We ran RPBE//rev-vdW-DF2 on the reaction Ru(EtCp)(dmpd)* → Ru(dmpd)* + (EtCp)* on Ru(0001) precovered with 7.5 NH per nm² (1.59 nm² cell, dmpd: 2,4-dimethylpentadienyl) (remark: the layer has a lower arrangement that the search missed; DFT didn't follow the whole path; it binds differently on the clean surface; the clean surface's value is doubtful) and found that its transition-state energy relative to that on the clean surface, both referenced to the gas phase is 1.39 eV.
We ran optB88-vdW//rev-vdW-DF2 on H2O* dissociation to OH* and H* on the Rh(111) surface at a Cp precoverage of 1.9 nm⁻² (periodic surface cell of 1.57 square nanometres) (remark: the same calculation in rev-vdW-DF2 missed its lab check on clean surfaces' barriers; it binds differently on the clean surface; the clean surface's cell may differ in width) and found that its transition-state energy relative to that on the clean surface, both referenced to the gas phase is -0.09 eV.
We ran rev-vdW-DF2 on the breakup of surface-bound Mo(C6H6)(CO)3 into adsorbed Mo(CO)3 and C6H6 fragments on the (110) face of molybdenum already carrying 9.1 CO per square nanometer (periodic surface cell of 1.75 square nanometres) (remark: this method missed its lab check on clean surfaces' barriers; only an estimate, as no saddle converged; the clean surface's value is doubtful) and found that its transition-state energy relative to that on the clean surface, both referenced to the gas phase is 4.96 eV.